First-principles data

Q: What does harmonic transition-state theory on RPBE//rev-vdW-DF2 give for the reaction Ir(CH2CHCH2)(CO)3* + H* → Ir(CO)3* + CH3CHCH2* on Al/Ir-terminated IrAl(110) (remark: only an estimate, as no saddle converged)?
A: The log10 of the forward rate constant in s⁻¹ (200 °C, per site at unit coverages) is 7.3, the log10 of the forward rate constant in s⁻¹ (300 °C, per site at unit coverages) is 8.4, the log10 of the forward rate constant in s⁻¹ (400 °C, per site at unit coverages) is 9.2 and the log10 of the backward rate constant in s⁻¹ (300 °C, per site at unit coverages) is 3.8.

Q: What does harmonic transition-state theory on r²SCAN+rVV10//rev-vdW-DF2 give for the H-transfer step from adsorbed CCHCHCO to the W(110) surface, CCHCHCO* → CCCHCO* + H* (remark: the same calculation in rev-vdW-DF2 missed its lab check on barriers)?
A: The log10 of the forward rate constant in s⁻¹ (200 °C) is 1.5, the log10 of the forward rate constant in s⁻¹ (300 °C) is 3.5, the log10 of the forward rate constant in s⁻¹ (400 °C) is 5.0 and the log10 of the backward rate constant in s⁻¹ (300 °C, per site at unit coverages) is 1.8.

Task: estimate the harmonic transition-state theory on optB88-vdW//rev-vdW-DF2 result for the reaction Ru(dmpd)* + O* → Ru(CH3C(CH)CHC(CH2)CH3)* + OH* on Ru(10-15) (dmpd: 2,4-dimethylpentadienyl) (remark: the same calculation in rev-vdW-DF2 missed its lab check on barriers).
Answer: log10 of the forward rate constant in s⁻¹ (200 °C, per site at unit coverages) -4.8, log10 of the forward rate constant in s⁻¹ (300 °C, per site at unit coverages) -1.7, log10 of the forward rate constant in s⁻¹ (400 °C, per site at unit coverages) 0.4 and log10 of the backward rate constant in s⁻¹ (300 °C, per site at unit coverages) -1.9

Task: estimate the harmonic transition-state theory on RPBE//rev-vdW-DF2 result for the reaction Rh(CH3C(O)CHC(CH2)O)(C2H4)2* → Rh(C2H4)2* + CH3C(O)CHC(CH2)O* on Rh(111).
Answer: log10 of the forward rate constant in s⁻¹ (200 °C) 10.2, log10 of the forward rate constant in s⁻¹ (300 °C) 10.8, log10 of the forward rate constant in s⁻¹ (400 °C) 11.2 and log10 of the backward rate constant in s⁻¹ (300 °C, per site at unit coverages) 7.3

Q: What does harmonic transition-state theory on rev-vdW-DF2 give for the splitting of an adsorbed CCCC molecule into 2 C2 adspecies on Al/Sc-terminated Al$_{3}$Sc(111) (remark: this method missed its lab check on barriers)?
A: The log10 of the forward rate constant in s⁻¹ (200 °C) is 4.1, the log10 of the forward rate constant in s⁻¹ (300 °C) is 5.7 and the log10 of the forward rate constant in s⁻¹ (400 °C) is 6.8.

Task: estimate the harmonic transition-state theory on RPBE//rev-vdW-DF2 result for CH$_{3}$CH$_{2}$CH$_{2}$CH$_{2}$* → CH$_{3}$CH$_{2}$CH$_{2}$CH* + H* on Al/Rh-terminated RhAl(110).
Answer: log10 of the forward rate constant in s⁻¹ (200 °C) 7.2, log10 of the forward rate constant in s⁻¹ (300 °C) 8.2, log10 of the forward rate constant in s⁻¹ (400 °C) 9.0 and log10 of the backward rate constant in s⁻¹ (300 °C, per site at unit coverages) 9.8

Q: What does harmonic transition-state theory on RPBE//rev-vdW-DF2 give for the reaction CH3O* → HCHO* + H* on Si-terminated MnP-type RhSi(011) (axes b < a < c)?
A: The log10 of the forward rate constant in s⁻¹ (200 °C) is -2.2, the log10 of the forward rate constant in s⁻¹ (300 °C) is 0.2, the log10 of the forward rate constant in s⁻¹ (400 °C) is 1.9 and the log10 of the backward rate constant in s⁻¹ (300 °C, per site at unit coverages) is 7.7.

Q: What does harmonic transition-state theory on r²SCAN+rVV10//rev-vdW-DF2 give for CH$_{2}$CHCH_ad → CH$_{2}$CHC_ad + H_ad on PtSi (011) (Si-terminated, axes b < a < c) (remark: the same calculation in rev-vdW-DF2 missed its lab check on barriers)?
A: The log10 of the forward rate constant in s⁻¹ (200 °C) is -10.3, the log10 of the forward rate constant in s⁻¹ (300 °C) is -6.2, the log10 of the forward rate constant in s⁻¹ (400 °C) is -3.4 and the log10 of the backward rate constant in s⁻¹ (300 °C, per site at unit coverages) is 2.1.

Q: What does harmonic transition-state theory on optB88-vdW//rev-vdW-DF2 give for SiCl$_{3}$* → SiCl$_{2}$* + Cl* on the Si-terminated NiSi$_{2}$(111) surface (remark: the same calculation in rev-vdW-DF2 missed its lab check on barriers)?
A: The log10 of the forward rate constant in s⁻¹ (200 °C) is 2.7, the log10 of the forward rate constant in s⁻¹ (300 °C) is 4.4, the log10 of the forward rate constant in s⁻¹ (400 °C) is 5.6 and the log10 of the backward rate constant in s⁻¹ (300 °C, per site at unit coverages) is 4.7.

Q: What does harmonic transition-state theory on rev-vdW-DF2 give for the reaction Ru(tmm)(CO)3* → Ru(CH2C(CH)CH2)(CO)3* + H* on Al-terminated RuAl(100) precovered with 1.9 tmm per nm² (1.61 nm² cell, tmm: trimethylenemethane) (remark: this method missed its lab check on clean surfaces' barriers; may be too fast, as any rise to the separated fragments isn't counted)?
A: The log10 of the forward rate constant in s⁻¹ (200 °C) is 2.5, the log10 of the forward rate constant in s⁻¹ (300 °C) is 4.4 and the log10 of the forward rate constant in s⁻¹ (400 °C) is 5.7.

Task: estimate the harmonic transition-state theory on optB88-vdW//rev-vdW-DF2 result for the reaction cyclo[CH(SiCl)CHCHCHCH]* → (Cp)* + SiCl* on Co/Si-terminated CoSi(100) (remark: the same calculation in rev-vdW-DF2 missed its lab check on barriers).
Answer: log10 of the forward rate constant in s⁻¹ (200 °C) 5.6, log10 of the forward rate constant in s⁻¹ (300 °C) 6.9, log10 of the forward rate constant in s⁻¹ (400 °C) 7.9 and log10 of the backward rate constant in s⁻¹ (300 °C, per site at unit coverages) 8.2

Q: What does harmonic transition-state theory on r²SCAN+rVV10//rev-vdW-DF2 give for the reaction CoH* → Co* + H* on Si-terminated CoSi2(111) (remark: the same calculation in rev-vdW-DF2 missed its lab check on barriers)?
A: The log10 of the forward rate constant in s⁻¹ (200 °C) is 13.0, the log10 of the forward rate constant in s⁻¹ (300 °C) is 13.1, the log10 of the forward rate constant in s⁻¹ (400 °C) is 13.1 and the log10 of the backward rate constant in s⁻¹ (300 °C, per site at unit coverages) is 10.1.